{"compound": "nickel monoaluminide", "space_group": "Pm-3m", "system": "copper on a nickel site at an antiphase domain boundary lying on (112), 1/2[11-1] translation across the fault plane", "method": "RPBE on r2SCAN geometries", "remark": "not checked against measurements", "segregation energy (on the site nearest the fault plane, negative if bound) [eV]": -0.257}
{"compound": "a Si dangling bond (backed by two Si and one O) near the interface of HfO2/SiO2 on Si(001)", "system": "0.5 Å into the Si from interface 4, the lower (001) face of Si against SiO2, total charge +1, reaction: Si-H + H in a bond of the channel → bare Si + H2", "method": "DFT (r2SCAN)", "remark": "one path at one site in one model; the same calculation in HSE06 missed its lab check", "forward barrier [eV]": 1.19, "reverse barrier [eV]": 0.87, "reaction energy (final less initial state) [eV]": 0.33}
{"compound": "a-SiO2 slab carrying 1.4 free OH per nm² of surface", "system": "etch step (*O)2SiF2 + HF(g) → (*O)SiF3 + *OH (HF breaking the Si-O back bond; once the site has reacted with 1 HF), Si center, neighbors before reaction F (1.58 Å), F (1.58 Å), O (1.59 Å) and O (1.60 Å), scission of the 1.60 Å bond, 1.45 nm² cell", "method": "r2SCAN+rVV10", "remark": "not checked against measurements; one patch of a glass that a learned potential made; one site of one small amorphous model; the surface is metastable, as it has a lower form", "adsorption energy before reaction (negative if bound) [eV]": -0.53, "reaction energy (from the separated reactants to the product) [eV]": -0.42, "reaction energy (from the separated reactants to the product, at the best site found) [eV]": -0.57}
{"compound": "the aqueous cleavage of the Si-N bond of SiH(NH2)2-NHSiH3 (a cluster model of hydrogen-rich nitride or polysilazane) by F⁻", "system": "3 further explicit waters, etchant at 1 mol/L, associative path", "method": "ωB97M-V/SMD//B3LYP-D4", "remark": "this method missed its lab check", "electronic energy of the product complex relative to the separated reactants [kJ/mol]": -71.6}
{"compound": "the gas-phase reaction AlH2(SiH3) → AlH + SiH4", "method": "transition-state theory on CCSD(T)//PBE0-D3(BJ)", "remark": "not checked against measurements", "log10 of the high-pressure rate constant in s⁻¹ (200 °C)": -7.8, "log10 of the high-pressure rate constant in s⁻¹ (300 °C)": -4.3, "log10 of the high-pressure rate constant in s⁻¹ (400 °C)": -1.8}
{"compound": "Al7BN8", "space_group": "Cm", "system": "Sn substitutional on Al, ordered compound, not a random alloy, Wyckoff site 4b, 4 × N at d_avg = 1.90 Å", "method": "hybrid DFT (HSE06)", "distance from the Sn atom to its nearest neighbour, N (charge +1) [Å]": 2.00, "displacement of the Sn atom from the lattice site (charge +1) [Å]": 0.03, "distance from the Sn atom to its nearest neighbour, N (charge 0) [Å]": 2.05, "displacement of the Sn atom from the lattice site (charge 0) [Å]": 0.19, "distance from the Sn atom to its nearest neighbour, N (charge -1) [Å]": 2.10, "displacement of the Sn atom from the lattice site (charge -1) [Å]": 0.31}
{"compound": "a-In–Ga–Zn–O with cation ratio In:Ga:Zn = 1:3:2", "system": "O atom (of a hydroxyl; neighbours Zn at 1.96 Å (which has 4 O), In at 2.11 Å (6 O); H at 0.985 Å; 0.98 Å from the defect) at an O vacancy holding two H (charge +2; as one H on metal and a hydroxyl; the missing O was bonded to 2 Ga and 1 Zn; nearest metals Ga at 1.7 Å, Zn at 1.9 Å, Ga at 2.5 Å, Ga at 3.1 Å and In at 3.5 Å)", "method": "LAK on r2SCAN geometries", "remark": "such values missed their lab check; a learned potential made the glass", "quadrupole coupling C_Q of ¹⁷O [MHz]": -6.09, "field-gradient asymmetry η": 0.68}
{"compound": "isolated neutral Ba–Re atom pair", "system": "lowest potential curve found, separated-atom asymptote set to zero", "method": "scalar-relativistic LDA", "remark": "not checked against measurements; lacks spin-orbit coupling, which matters here", "interaction energy (2 Å apart) [eV]": -0.129, "interaction energy (2.2 Å apart) [eV]": -2.036, "interaction energy (2.4 Å apart) [eV]": -2.440}